DFT results

When electrons in the conduction band of Rb4Mg3H10 (No. 64) is calculated with r²SCAN + SOC, the thermopower S with 1e+18 carriers/cm³ at 300 K is -479 uV/K, the thermopower S with 1e+19 carriers/cm³ at 300 K is -285 uV/K, the thermopower S with 1e+20 carriers/cm³ at 300 K is -120 uV/K and the thermopower S with 1e+21 carriers/cm³ at 300 K is -36 uV/K.
When CaCuSeF (No. 129) is calculated with DFT (r2SCAN), the maximum phonon frequency is 431 cm⁻¹, the highest zone-center longitudinal optical phonon frequency is 431 cm⁻¹, the arithmetic mean of the phonon frequencies is 174 cm⁻¹, the Debye temperature from the first moment of the phonon density of states is 334 K, the largest phonon band gap is 0 cm⁻¹ and the phonon zero-point energy E_ZP is 32.4 meV per atom.
When orthorhombic MgGeN2 (No. 33) is calculated with DFT (r2SCAN), the elastic stiffness constant C44 is 99.3 GPa, the elastic stiffness constant C55 is 77.6 GPa and the elastic stiffness constant C66 is 106 GPa.
When BaSr4Te5 (No. 139) is calculated with r²SCAN and r²SCAN+rVV10, the high-frequency dielectric constant ε_∞ is 5.38, the ε_0 − ε_∞ is 5.24, the optical refractive index is 2.32, the birefringence Δn is 0.003, the sub-bandgap reflectance is 0.158 and the α_el is 54.4 Å³ per formula unit.